Computed values

Compound & Symmetry & Method & Result \\
\hline
Ti$_2$TaNb & P4/mmm, tetragonal & DFT (r2SCAN) & interband ε2 (3 eV) 18; interband ε2 (5 eV) 15 \\
Th$_3$Au$_2$Si$_4$ & C2/m, monoclinic & DFT (r2SCAN) & interband ε2 (3 eV) 14; interband ε2 (5 eV) 9.3 \\
HfCo2Si2 & I4/mmm & DFT (r2SCAN) & interband ε2 (3 eV) 11; interband ε2 (5 eV) 8.4 \\
Sc$_2$MgSn$_3$ & C2/c, monoclinic & DFT (r2SCAN) & interband ε2 (0.5 eV) 52; interband ε2 (0.75 eV) 48; interband ε2 (1 eV) 42; interband ε2 (1.25 eV) 39; interband ε2 (1.5 eV) 35; interband ε2 (2 eV) 30 \\
Ca3Pd2Ag7 & R-3m & DFT (r2SCAN) & interband ε2 (3 eV) 6.2; interband ε2 (5 eV) 3.7 \\
Pd$_5$P & C2/m, monoclinic & DFT (r2SCAN) & interband ε2 (3 eV) 10; interband ε2 (5 eV) 6.4 \\
ScRuIr$_2$B & P4/mmm, tetragonal & DFT (r2SCAN) & interband ε2 (0.5 eV) 16; interband ε2 (0.75 eV) 21; interband ε2 (1 eV) 20; interband ε2 (1.25 eV) 13; interband ε2 (1.5 eV) 12; interband ε2 (2 eV) 14 \\
AuInGa & P4/nmm, tetragonal & DFT (r2SCAN) & interband ε2 (0.5 eV) 83; interband ε2 (0.75 eV) 55; interband ε2 (1 eV) 37; interband ε2 (1.25 eV) 26; interband ε2 (1.5 eV) 19; interband ε2 (2 eV) 29 \\
Ba$_2$NiAu & Amm2, orthorhombic & DFT (r2SCAN) & interband ε2 (0.5 eV) 20; interband ε2 (0.75 eV) 20; interband ε2 (1 eV) 21; interband ε2 (1.25 eV) 19; interband ε2 (1.5 eV) 16; interband ε2 (2 eV) 15 \\
LaNiSi & P6$_3$/mmc, hexagonal & DFT (r2SCAN) & interband ε2 (0.5 eV) 51; interband ε2 (0.75 eV) 60; interband ε2 (1 eV) 35; interband ε2 (1.25 eV) 20; interband ε2 (1.5 eV) 16; interband ε2 (2 eV) 12 \\
AuSn$_2$Sb & R3m, rhombohedral & r²SCAN+rVV10 & interband ε2 (3 eV) 11; interband ε2 (5 eV) 3.7 \\
LaZnIn$_3$ & I4mm, tetragonal & DFT (r2SCAN) & interband ε2 (0.5 eV) 74; interband ε2 (0.75 eV) 54; interband ε2 (1 eV) 50; interband ε2 (1.25 eV) 39; interband ε2 (1.5 eV) 31; interband ε2 (2 eV) 28 \\
Ni$_5$In$_3$Sn$_2$ & Cmcm, orthorhombic & DFT (r2SCAN) & interband ε2 (3 eV) 13; interband ε2 (5 eV) 11 \\
ZrPdGa$_2$ & Pnma, orthorhombic & DFT (r2SCAN) & interband ε2 (3 eV) 18; interband ε2 (5 eV) 11 \\
YMg$_3$Zn & P2$_1$/m, monoclinic & DFT (r2SCAN) & interband ε2 (3 eV) 11; interband ε2 (5 eV) 3.4 \\
La3Au3Si2 & Cmcm & DFT (r2SCAN) & interband ε2 (3 eV) 9.1; interband ε2 (5 eV) 9.3 \\
LaPtBN & P4/nmm & DFT (r2SCAN) & interband ε2 (3 eV) 6.9; interband ε2 (5 eV) 6.5 \\
Ti$_5$TaRu$_4$ & P4/mmm, tetragonal & DFT (r2SCAN) & interband ε2 (0.5 eV) 57; interband ε2 (0.75 eV) 34; interband ε2 (1 eV) 26; interband ε2 (1.25 eV) 27; interband ε2 (1.5 eV) 24; interband ε2 (2 eV) 34 \\
Ti$_3$TaNi$_2$ & P4/mmm, tetragonal & DFT (r2SCAN) & interband ε2 (0.5 eV) 113; interband ε2 (0.75 eV) 70; interband ε2 (1 eV) 47; interband ε2 (1.25 eV) 36; interband ε2 (1.5 eV) 29; interband ε2 (2 eV) 15 \\
V$_3$Cr$_8$Al & P3m1, trigonal & DFT (r2SCAN) & interband ε2 (3 eV) 29; interband ε2 (5 eV) 8.9 \\
BaSrAgSn & F-43m, cubic & DFT (r2SCAN) & interband ε2 (3 eV) 7.5; interband ε2 (5 eV) 5.6 \\
La2Pt4AgSb3 & P-4m2 & DFT (r2SCAN) & interband ε2 (0.5 eV) 55; interband ε2 (0.75 eV) 35; interband ε2 (1 eV) 21; interband ε2 (1.25 eV) 18; interband ε2 (1.5 eV) 17; interband ε2 (2 eV) 15 \\
La$_3$Pd$_4$Al$_4$ & I-43m, cubic & DFT (r2SCAN) & interband ε2 (0.5 eV) 98; interband ε2 (0.75 eV) 43; interband ε2 (1 eV) 29; interband ε2 (1.25 eV) 23; interband ε2 (1.5 eV) 21; interband ε2 (2 eV) 17 \\
Cu$_2$Au$_3$Ga$_2$ & C2/m, monoclinic & DFT (r2SCAN) & interband ε2 (3 eV) 9.2; interband ε2 (5 eV) 5.8 \\
Ca$_2$AgZn$_3$Sn$_4$ & P-4m2, tetragonal & DFT (r2SCAN) & interband ε2 (0.5 eV) 45; interband ε2 (0.75 eV) 19; interband ε2 (1 eV) 16; interband ε2 (1.25 eV) 15; interband ε2 (1.5 eV) 20; interband ε2 (2 eV) 23 \\
PtRhTe$_6$ & R-3, rhombohedral & r²SCAN+rVV10 & interband ε2 (0.5 eV) 50; interband ε2 (0.75 eV) 39; interband ε2 (1 eV) 44; interband ε2 (1.25 eV) 39; interband ε2 (1.5 eV) 34; interband ε2 (2 eV) 30 \\
AgAl$_3$ & P-1, triclinic & DFT (r2SCAN) & interband ε2 (3 eV) 13; interband ε2 (5 eV) 2.5 \\
NbZnGa & P4/nmm, tetragonal & DFT (r2SCAN) & interband ε2 (0.5 eV) 46; interband ε2 (0.75 eV) 36; interband ε2 (1 eV) 36; interband ε2 (1.25 eV) 29; interband ε2 (1.5 eV) 26; interband ε2 (2 eV) 21 \\
Hf$_3$TiN & Pm-3m, cubic & DFT (r2SCAN) & interband ε2 (0.5 eV) 56; interband ε2 (0.75 eV) 57; interband ε2 (1 eV) 31; interband ε2 (1.25 eV) 24; interband ε2 (1.5 eV) 28; interband ε2 (2 eV) 13 \\
La$_2$Au$_4$ZnGa$_3$ & P-4m2, tetragonal & DFT (r2SCAN) & interband ε2 (0.5 eV) 87; interband ε2 (0.75 eV) 46; interband ε2 (1 eV) 29; interband ε2 (1.25 eV) 23; interband ε2 (1.5 eV) 20; interband ε2 (2 eV) 16 \\
Sr$_6$RhPt & Amm2, orthorhombic & r²SCAN+rVV10 & interband ε2 (0.5 eV) 49; interband ε2 (0.75 eV) 35; interband ε2 (1 eV) 25; interband ε2 (1.25 eV) 20; interband ε2 (1.5 eV) 16; interband ε2 (2 eV) 10 \\
Y$_3$ZrSb$_5$ & P6$_3$/mcm, hexagonal & r²SCAN+rVV10 & interband ε2 (0.5 eV) 21; interband ε2 (0.75 eV) 17; interband ε2 (1 eV) 20; interband ε2 (1.25 eV) 24; interband ε2 (1.5 eV) 23; interband ε2 (2 eV) 24 \\